{"compound": "gas-phase fragmentation of GeClI⁺ to Cl⁺ and neutral GeI", "method": "ωB97M-V//ωB97X-D3(BJ)", "remark": "not checked against measurements", "dissociation energy at 0 K [eV]": 7.49}
{"compound": "bare W(110)", "system": "reaction HfCl4 → HfCl3* + Cl* at a full inhibitor layer of acetic acid (bound by AcOH → C2H3O2* + ½ H2; 7.4 per nm²), less one molecule per cell,, 1.48 nm² cell", "method": "optB88-vdW//r2SCAN+rVV10", "remark": "not checked against measurements; the inhibitors move aside, over an unknown barrier", "transition-state energy (relative to the separated reactants) [eV]": 1.92, "activation barrier (from the adsorbed state) [eV]": 2.39, "shift of the transition-state energy by the inhibitor (inhibited less uninhibited surface, each at its best site) [eV]": 4.36, "reaction energy (from the separated reactants to the adsorbed products) [eV]": 0.75}